* amorphous In-Ga oxide (In:Ga = 1:5), Ga atom (bonded to 5 O; 2.81 Å from the defect) at an O vacancy (charge +2; the missing O was bonded to 1 In and 2 Ga; nearest metals Ga at 2.2 Å, Ga at 2.4 Å, Ga at 2.8 Å, Ga at 2.8 Å and In at 2.9 Å): DFT (r2SCAN) (remark: not checked against measurements; a learned potential made the glass; without the cell's charged background, about 0.2 eV higher per unit of positive charge; with the core hole its sign may differ) initial-state gallium 1s core-electron binding energy minus its mean value in the film without defects 0.08 eV, ΔEB(Ga 1s, initial state) with respect to the same site in the defect-free cell 0.15 eV
* gallium zinc oxide (amorphous, 5 Ga per 1 Zn), Ga atom (bonded to 4 O; 3.38 Å from the defect) at an O vacancy (charge +2; the missing O was bonded to 3 Ga; nearest metals Ga at 1.7 Å, Ga at 2.4 Å, Ga at 2.7 Å, Ga at 2.9 Å and Ga at 3.2 Å): DFT (r2SCAN) (remark: not checked against measurements; a learned potential made the glass; without the cell's charged background, about 0.2 eV higher per unit of positive charge; with the core hole its sign may differ) initial-state gallium 1s core-electron binding energy minus its mean value in the film without defects 0.14 eV, ΔEB(Ga 1s, initial state) with respect to the same site in the defect-free cell 0.11 eV
* gallium zinc oxide (amorphous, 1 Ga per 1 Zn), Ga atom (bonded to 4 O; 3.80 Å from the defect) at interstitial H (charge -1; as a hydroxyl; nearest metals Zn at 2.2 Å, Zn at 2.5 Å, Ga at 2.7 Å, Ga at 2.8 Å and Ga at 3.0 Å): DFT (r2SCAN) (remark: not checked against measurements; a learned potential made the glass; metals trap two of the electrons; without the cell's charged background, about 0.2 eV higher per unit of positive charge; with the core hole its sign may differ) initial-state gallium 1s core-electron binding energy minus its mean value in the film without defects 0.10 eV, ΔEB(Ga 1s, initial state) with respect to the same site in the defect-free cell -0.09 eV
* amorphous In-Ga-Zn oxide (In:Ga:Zn = 3:2:1), Ga atom (neighbours O at 1.88, 1.91, 1.91 and 2.00 Å; H at 1.69 Å; nearest metal Zn at 2.91 Å; 1.69 Å from the defect) at interstitial H (charge -1; as H on metal; nearest metals Ga at 1.7 Å, In at 2.1 Å, In at 2.1 Å, In at 2.9 Å and Ga at 3.2 Å): DFT (r2SCAN) (remark: not checked against measurements; a learned potential made the glass; usually not the lowest form at this charge; without the cell's charged background, about 0.2 eV higher per unit of positive charge; with the core hole its sign may differ) initial-state gallium 1s core-electron binding energy minus its mean value in the film without defects 0.05 eV, ΔEB(Ga 1s, initial state) with respect to the same site in the defect-free cell -0.10 eV
* Ga2O3 (amorphous), Ga atom (bonded to 4 O; 3.93 Å from the defect) at an O vacancy (charge 0; the missing O was bonded to 3 Ga; nearest metals Ga at 1.4 Å, Ga at 1.6 Å, Ga at 2.3 Å, Ga at 3.1 Å and Ga at 3.6 Å): DFT (r2SCAN) (remark: not checked against measurements; a learned potential made the glass; with the core hole its sign may differ) initial-state gallium 1s core-electron binding energy minus its mean value in the film without defects 0.58 eV, ΔEB(Ga 1s, initial state) with respect to the same site in the defect-free cell 0.47 eV
* amorphous InGaZnO_x (In/Ga/Zn molar ratio 1/4/1), Ga atom (bonded to 5 O; to 6 O without the defect; 3.65 Å from the defect) at an O vacancy holding one H (charge +1; as H on metal; the missing O was bonded to 1 In, 2 Ga and 1 Zn; nearest metals Ga at 1.8 Å, In at 2.3 Å, Ga at 2.8 Å, Zn at 2.9 Å and Zn at 3.2 Å): DFT (r2SCAN) (remark: not checked against measurements; a learned potential made the glass; without the cell's charged background, about 0.2 eV higher per unit of positive charge; with the core hole its sign may differ) initial-state gallium 1s core-electron binding energy minus its mean value in the film without defects 0.07 eV, ΔEB(Ga 1s, initial state) with respect to the same site in the defect-free cell 0.11 eV
* gallium zinc oxide (amorphous, 2 Ga per 1 Zn), Ga atom (bonded to 4 O; 3.15 Å from the defect) at an O vacancy (charge 0; the missing O was bonded to 2 Ga and 1 Zn; nearest metals Ga at 1.4 Å, Ga at 1.7 Å, Zn at 2.3 Å, Ga at 3.1 Å and Ga at 3.1 Å): DFT (r2SCAN) (remark: not checked against measurements; a learned potential made the glass; with the core hole its sign may differ) initial-state gallium 1s core-electron binding energy minus its mean value in the film without defects 0.35 eV, ΔEB(Ga 1s, initial state) with respect to the same site in the defect-free cell 0.09 eV